Computed values

At the RPBE level, CaTiN2 [Cmc21] (remark: −0.43 eV and −0.31 eV on other faces) shows a DFT (RPBE) adsorption energy for H* of -0.11 eV.
At the RPBE level, the (110) face of tetragonal As4 Mo4 Tc1 [I4/m, tetragonal] shows a DFT (RPBE) adsorption energy for H* of -0.04 eV and an E_ads(H) − E_ads(OH) (RPBE) of 0.18 eV.
At the RPBE level, the (001) face of tetragonal Hf3 Hg3 Os4 Zr3 [I4mm, tetragonal] (slab: large) shows a DFT (RPBE) adsorption energy for H* of 0.58 eV.
According to RPBE, the (010) face of monoclinic Ni1 Pd2 Te4 [C2/m, monoclinic] (slab: large) has a DFT (RPBE) adsorption energy for H* of 0.20 eV, a ΔE_ads(CO) at the RPBE level of -0.73 eV and an E_ads(H) − E_ads(CO) (RPBE) of 0.92 eV.
At the RPBE level, the (001) face of tetragonal Al1 Li2 Pd2 [I4/mmm, tetragonal] shows a DFT (RPBE) adsorption energy for H* of -0.21 eV, a ΔE_ads(CO) at the RPBE level of -0.42 eV and an E_ads(H) − E_ads(CO) (RPBE) of 0.21 eV.
At the RPBE level, the (001) face of monoclinic Au3 Mo7 Pd1 V1 [P2/m, monoclinic] shows a DFT (RPBE) adsorption energy for H* of 0.45 eV, a ΔE_ads(CO) at the RPBE level of 0.04 eV and an E_ads(H) − E_ads(CO) (RPBE) of 0.40 eV.
According to RPBE, the (10-14) face of rhombohedral Hf1 N2 Sc1 [R-3m, rhombohedral] (slab: large) has a DFT (RPBE) adsorption energy for H* of -0.03 eV.
At the RPBE level, the (100) surface of monoclinic CoSb2 [P21/c] (slab: large) shows a DFT (RPBE) adsorption energy for H* of -0.01 eV, a DFT (RPBE) adsorption energy for S* of -0.20 eV and a hydrogen adsorption energy minus sulfur adsorption energy calculated with the RPBE functional of 0.19 eV.
At the RPBE level, the (110) surface of MoMn2FeSn8 [P422] shows a DFT (RPBE) adsorption energy for H* of -0.38 eV.
At the RPBE level, the (001) surface of CuNiO2 [I41/amd] shows a DFT (RPBE) adsorption energy for H* of -0.68 eV, a ΔE_ads(OH) at the RPBE level of 1.09 eV and an E_ads(H) − E_ads(OH) (RPBE) of -1.77 eV.
At the RPBE level, the (102) surface of Cu2HgSnTe4 [I-42m] shows a DFT (RPBE) adsorption energy for H* of 0.07 eV.
According to RPBE, tetragonal Pt2 Sc2 Sn1 Te1 [P-4m2, tetragonal] (remark: −0.43 eV and −0.03 eV on other faces) has a DFT (RPBE) adsorption energy for H* of -0.42 eV.
According to RPBE, the (001) face of tetragonal Cs1 P2 Ru2 [I4/mmm, tetragonal] has a DFT (RPBE) adsorption energy for H* of 0.06 eV, a ΔE_ads(CO) at the RPBE level of -0.16 eV and an E_ads(H) − E_ads(CO) (RPBE) of 0.22 eV.
According to RPBE, the (100) surface of TiRu4Ga5 [Cmmm] (slab: large) has a DFT (RPBE) adsorption energy for H* of -0.12 eV, a ΔE_ads(CO) at the RPBE level of -0.18 eV and an E_ads(H) − E_ads(CO) (RPBE) of 0.07 eV.
At the RPBE level, the (0001) face of rhombohedral Cu3 S2 [R-3m, rhombohedral] (slab: large) shows a DFT (RPBE) adsorption energy for H* of 0.58 eV.
According to RPBE, the (001) face of orthorhombic Fe2 Ge3 Mn1 [Cmmm, orthorhombic] has a DFT (RPBE) adsorption energy for H* of -0.67 eV, a DFT (RPBE) adsorption energy for S* of -1.55 eV and a hydrogen adsorption energy minus sulfur adsorption energy calculated with the RPBE functional of 0.88 eV.
According to RPBE, the (100) face of monoclinic As5 Bi1 Ga9 Ge2 Si1 [C2, monoclinic] has a DFT (RPBE) adsorption energy for H* of -0.21 eV, a ΔE_ads(OH) at the RPBE level of 0.06 eV and an E_ads(H) − E_ads(OH) (RPBE) of -0.27 eV.
According to RPBE, orthorhombic Au3 La2 Sn5 [Cmc21, orthorhombic] has a DFT (RPBE) adsorption energy for H* of -0.15 eV, a ΔE_ads(CO) at the RPBE level of -0.71 eV and an E_ads(H) − E_ads(CO) (RPBE) of 0.57 eV.
At the RPBE level, the (001) surface of CsPd6Te2 [P4/mmm] (remark: relaxed again to an a axis 13% longer than its try's) shows a DFT (RPBE) adsorption energy for H* of 0.03 eV.
At the RPBE level, the (10-11) surface of Ni2AuSn4 [R-3m] (slab: large) shows a DFT (RPBE) adsorption energy for H* of 0.08 eV, a ΔE_ads(CO) at the RPBE level of -0.72 eV and an E_ads(H) − E_ads(CO) (RPBE) of 0.80 eV.
According to RPBE, the (010) surface of Rh3SbTe2 [Cmcm] has a DFT (RPBE) adsorption energy for H* of -0.18 eV.
At the RPBE level, the (001) face of tetragonal Hf1 Mg4 Pd4 [I4/mmm, tetragonal] shows a DFT (RPBE) adsorption energy for H* of 0.02 eV, a ΔE_ads(CO) at the RPBE level of -0.38 eV and an E_ads(H) − E_ads(CO) (RPBE) of 0.40 eV.
According to RPBE, the (001) face of monoclinic Cd2 Mn1 Pd5 [C2/m, monoclinic] has a DFT (RPBE) adsorption energy for H* of -0.22 eV.
According to RPBE, the (311) face of orthorhombic Sn2 Ti1 [Fddd, orthorhombic] has a DFT (RPBE) adsorption energy for H* of -0.10 eV.